First-principles data

Eu4Os6O19 [I23]
functional: r2SCAN
average Bader charge of Eu: 1.98 e
average Bader charge of Os: 2.16 e
average Bader charge of O: -1.10 e

Ca4InSi [C2/c]
functional: r2SCAN
average Bader charge of Ca: 1.26 e
average Bader charge of In: -2.94 e
average Bader charge of Si: -2.11 e

Ca2MgAu4Zn3 intermetallic [P-4m2]
functional: r2SCAN
average Bader charge of Ca: 1.47 e
average Bader charge of Mg: 1.53 e
average Bader charge of Au: -1.25 e
average Bader charge of Zn: 0.18 e

AgNiAuO4 (silver nickel gold oxide) [Imma]
functional: r2SCAN+U
average Bader charge of Ag: 0.80 e
average Bader charge of Ni: 1.35 e
average Bader charge of Au: 1.54 e
average Bader charge of O: -0.92 e

BaTeSe2 [P2/m]
functional: r2SCAN+rVV10
average Bader charge of Ba: 1.40 e
average Bader charge of Te: 0.36 e
average Bader charge of Se: -0.88 e

Sc3Fe8Al intermetallic [R3m]
functional: r2SCAN
average Bader charge of Sc: 1.45 e
average Bader charge of Fe: -0.61 e
average Bader charge of Al: 0.49 e

Pd4Al3Ge (palladium aluminum germanide) [R3]
functional: r2SCAN
average Bader charge of Pd: -1.40 e
average Bader charge of Al: 1.81 e
average Bader charge of Ge: 0.19 e

La3Pt8Sb (lanthanum platinum antimonide) [R3m]
functional: r2SCAN
average Bader charge of La: 1.63 e
average Bader charge of Pt: -0.63 e
average Bader charge of Sb: 0.18 e

La6ScZn5 intermetallic [Cmmm]
functional: r2SCAN
average Bader charge of La: 0.97 e
average Bader charge of Sc: 0.47 e
average Bader charge of Zn: -1.26 e

Cs2BH4 [P21/m]
functional: r2SCAN+rVV10
average Bader charge of Cs: 0.59 e
average Bader charge of B: 1.79 e
average Bader charge of H: -0.68 e

ZnTa2(P2O7)3 [P21/c]
functional: r2SCAN
average Bader charge of Zn: 1.52 e
average Bader charge of Ta: 3.18 e
average Bader charge of P: 3.91 e
average Bader charge of O: -1.49 e

Ba7Ca intermetallic [Fm-3m]
functional: r2SCAN
average Bader charge of Ba: 0.17 e
average Bader charge of Ca: -1.18 e

Cs2Rb2ZnBi2 intermetallic [R-3m]
functional: r2SCAN+rVV10
average Bader charge of Cs: 0.68 e
average Bader charge of Rb: 0.73 e
average Bader charge of Zn: -0.16 e
average Bader charge of Bi: -1.33 e

CoRhIr2 intermetallic [Cm]
functional: r2SCAN
average Bader charge of Co: 0.49 e
average Bader charge of Rh: -0.03 e
average Bader charge of Ir: -0.23 e

NaGe3P3 [Pmc21]
functional: r2SCAN
average Bader charge of Na: 0.85 e
average Bader charge of Ge: 0.47 e
average Bader charge of P: -0.76 e

Ni3AgO (nickel silver oxide) [Pm-3m]
functional: r2SCAN
average Bader charge of Ni: 0.45 e
average Bader charge of Ag: -0.21 e
average Bader charge of O: -1.13 e